Calculated properties

HSE06 on r²SCAN geometries run on amorphous InGaZnO4, Zn atom (bonded to 4 O; 3.95 Å from the defect) at an O vacancy holding one H (charge +1; as H on metal; the missing O was bonded to 2 Ga and 1 Zn; nearest metals Zn at 2.2 Å, Ga at 2.2 Å, Ga at 2.4 Å, Zn at 2.8 Å and Ga at 3.2 Å) (remark: such values missed their lab check; a learned potential made the glass) finished: C_Q(⁶⁷Zn) = -24.5 MHz